* HfO$_2$ in #29, substitutional Si on the Hf site complexed with a Hf vacancy: hybrid DFT (HSE06) (remark: the host may rearrange around Si_Hf–v_Hf(0); v_Hf(0) can rearrange into a lower defect; the host may rearrange around v_Hf(0); v_Hf can rearrange into a lower defect) binding energy (positive if they attract) (Fermi level at the host's own trapped hole's level) 0.61 eV, binding energy (positive if they attract) (between neutral defects) 1.28 eV
* h-BN in #194, substitutional Mg on the B site complexed with a B vacancy: hybrid DFT (HSE06) (remark: Mg_B–v_B(+1) can rearrange into a lower defect; Mg_B–v_B can rearrange into a lower defect; v_B can rearrange into a lower defect) binding energy (positive if they attract) (Fermi level at the valence band's top) 3.28 eV
* beta-Si$_3$N$_4$, substitutional B on the Si site complexed with O at an interstitial site: hybrid DFT (HSE06) (remark: B_Si–O_i(+1) can rearrange into a lower defect; B_Si–O_i can rearrange into a lower defect) binding energy (positive if they attract) (Fermi level at the valence band's top) 1.43 eV
* β-Ga$_2$O$_3$, substitutional In on the Ga site complexed with a Ga vacancy: hybrid DFT (HSE06) (remark: In_Ga–v_Ga(-3) may not be converged; In_Ga–v_Ga can rearrange into a lower defect; v_Ga can rearrange into a lower defect) binding energy (positive if they attract) (In_Ga(0) + v_Ga(-3) → In_Ga–v_Ga(-3)) 0.00 eV
* InGaZnO4 in P2/m, Sn on Ga's site next to a vacancy of O, an ordered alloy: hybrid DFT (HSE06) binding energy (positive if they attract) (Sn_Ga(+1) + v_O(+2) → Sn_Ga–v_O(+3)) -1.62 eV, binding energy (positive if they attract) (Sn_Ga(+1) + v_O(0) → Sn_Ga–v_O(+1)) 1.22 eV
* monoclinic ZrO2 in P21/c, Nb on Zr's site next to interstitial O: DFT (r2SCAN) (remark: Nb_Zr–O_i(+1) is lower with its parts further apart) binding energy (positive if they attract) (Nb_Zr(+1) + O_i(0) → Nb_Zr–O_i(+1)) -0.15 eV
* diamond (C), N on a lattice site complexed with N on a lattice site: DFT (r2SCAN) binding energy (positive if they attract) (N_C(0) + N_C(+1) → N_C–N_C(+1)) 1.73 eV, binding energy (positive if they attract) (N_C(0) + N_C(0) → N_C–N_C(0)) 3.67 eV
* wurtzite AlN, substitutional Sc on the Al site complexed with a N self-interstitial: hybrid DFT (HSE06) binding energy (positive if they attract) (Fermi level at the valence band's top) 0.04 eV, binding energy (positive if they attract) (Fermi level at mid-gap) 0.68 eV, binding energy (positive if they attract) (Fermi level at the conduction band's bottom) 0.87 eV, binding energy (positive if they attract) (between neutral defects) 0.57 eV
* α-quartz SiO$_2$, substitutional C on the Si site complexed with an O vacancy: PBE0 binding energy (positive if they attract) (C_Si(0) + v_O(-1) → C_Si–v_O(-1)) 1.71 eV
* alpha-Al2O3 in R-3c, Ca on Al's site next to Ga on Al's site: DFT (r2SCAN) (remark: some electrons of Ca_Al–Ga_Al(-3) may be the host's own; some electrons of Ga_Al(-2) may be the host's own) binding energy (positive if they attract) (Ca_Al(-1) + Ga_Al(-2) → Ca_Al–Ga_Al(-3)) -0.56 eV
* hexagonal La$_2$O$_3$, substitutional N on the O site complexed with substitutional Y on the La site: hybrid DFT (HSE06) (remark: the host may rearrange around N_O–Y_La(+2); the host may rearrange around N_O(+2)) binding energy (positive if they attract) (N_O(+2) + Y_La(0) → N_O–Y_La(+2)) 0.40 eV
* wurtzite GaN in P63mc, C on Ga's site next to interstitial F: DFT (r2SCAN) (remark: C_Ga–F_i can rearrange into a lower defect; F_i can rearrange into a lower defect) binding energy (positive if they attract) (C_Ga(+1) + F_i(0) → C_Ga–F_i(+1)) 1.70 eV, binding energy (positive if they attract) (C_Ga(+1) + F_i(-1) → C_Ga–F_i(0)) 1.46 eV
* zinc-blende Si$_{0.5}$Ge$_{0.5}$, substitutional P on the Si site complexed with a Si vacancy, an ordered alloy: hybrid DFT (HSE06) (remark: P_Si–v_Si(-3) can rearrange into a lower defect; P_Si–v_Si can rearrange into a lower defect; P_Si(+1) can rearrange into a lower defect) binding energy (positive if they attract) (P_Si(+1) + v_Si(-3) + e⁻ → P_Si–v_Si(-3)) 1.08 eV
* 4H-SiC, substitutional Ga on the Si site complexed with substitutional vanadium on the Si site: DFT (r2SCAN) binding energy (positive if they attract) (Ga_Si(-1) + V_Si(+1) → Ga_Si–V_Si(0)) 0.62 eV, binding energy (positive if they attract) (Ga_Si(-1) + V_Si(0) → Ga_Si–V_Si(-1)) 0.14 eV, binding energy (positive if they attract) (Ga_Si(-1) + V_Si(-1) → Ga_Si–V_Si(-2)) -0.47 eV
* wurtzite ZnO in P63mc, Al on Zn's site next to interstitial H: hybrid DFT (HSE06) binding energy (positive if they attract) (Al_Zn(+1) + H_i(+1) → Al_Zn–H_i(+2)) -0.53 eV
* cubic Sc2O3 in Ia-3, vacancy of O next to interstitial H: DFT (r2SCAN) binding energy (positive if they attract) (v_O(+2) + H_i(+1) → v_O–H_i(+3)) -0.34 eV, binding energy (positive if they attract) (v_O(0) + H_i(-1) → v_O–H_i(-1)) 0.30 eV
* rhombohedral LaAlO3 in R-3c, Sr on La's site next to a vacancy of La: hybrid DFT (HSE06) (remark: Sr_La–v_La(-2) has rearranged away from the named sites; the host may rearrange around Sr_La–v_La(-2)) binding energy (positive if they attract) (Sr_La(-1) + v_La(-1) → Sr_La–v_La(-2)) 0.05 eV
* ordered Hf$_{0.5}$Zr$_{0.5}$O$_2$ in #7, substitutional W on the Hf site complexed with a Zr vacancy, an ordered alloy: PBE0 (remark: some electrons of W_Hf–v_Zr(-8) may be the host's own; W_Hf–v_Zr(-8) may not be converged; the host may rearrange around W_Hf–v_Zr(-8); some electrons of W_Hf(-4) may be the host's own; v_Zr can rearrange into a lower defect; a level of W_Hf–v_Zr may be missing) binding energy (positive if they attract) (W_Hf(-4) + v_Zr(-4) → W_Hf–v_Zr(-8)) -1.40 eV
* diamond cubic Si in Fd-3m, Ga on Si's site next to Se on Si's site: hybrid DFT (HSE06) binding energy (positive if they attract) (Ga_Si(-1) + Se_Si(+2) → Ga_Si–Se_Si(+1)) 1.43 eV, binding energy (positive if they attract) (Ga_Si(-1) + Se_Si(+1) → Ga_Si–Se_Si(0)) 1.01 eV
* CaF$_2$ in #225, substitutional La on the Ca site complexed with substitutional La on the Ca site: PBE0 (remark: the host may rearrange around La_Ca–La_Ca(-1); the host may rearrange around La_Ca(-1)) binding energy (positive if they attract) (La_Ca(-1) + La_Ca(0) → La_Ca–La_Ca(-1)) 1.24 eV
* bixbyite In$_2$O$_3$ in #206, substitutional Sn on the In site complexed with substitutional Zn on the In site: hybrid DFT (HSE06) binding energy (positive if they attract) (Fermi level at mid-gap) 0.47 eV, binding energy (positive if they attract) (Fermi level at the conduction band's bottom) 0.47 eV, binding energy (positive if they attract) (between neutral defects) 2.27 eV
* zinc-blende InP in #216, substitutional Mg on the In site complexed with an In vacancy: hybrid DFT (HSE06) (remark: Mg_In–v_In(0) can rearrange into a lower defect; the host may rearrange around Mg_In–v_In(0); Mg_In–v_In can rearrange into a lower defect; v_In(0) can rearrange into a lower defect; the host may rearrange around v_In(0); v_In can rearrange into a lower defect) binding energy (positive if they attract) (Fermi level at the valence band's top) 1.87 eV, binding energy (positive if they attract) (between neutral defects) 1.87 eV
* alpha-Ge, As on a lattice site complexed with Sn on a lattice site: hybrid DFT (HSE06) binding energy (positive if they attract) (As_Ge(+1) + Sn_Ge(0) → As_Ge–Sn_Ge(+1)) 0.12 eV